DFT results

At the HSE level, a Hf atom (bonded to 5 O at 1.94 to 2.24 Å and 1 Si at 2.86 Å; 2.0 Å from the defect's centre; 1.2 Å into the amorphous HfO2 from the interface) at an O vacancy (charge 0; 0.3 Å into the amorphous HfO2 from the interface) in a stack of amorphous HfO<sub>2</sub>/amorphous SiO<sub>2</sub> heterostructure (remark: one small model of the interface) shows an intrinsic-atomic-orbital (IAO) charge of Hf (ground state) of 1.42 e.